With rev-vdW-DF2, we obtain for atomic chlorine adsorbed on iridium (111) with nitrogen preadsorbed at 3.9 atoms/nm² (1.03 nm² cell) a nearest-neighbour Cl_ads–Ir_surf distance of 2.51 Å.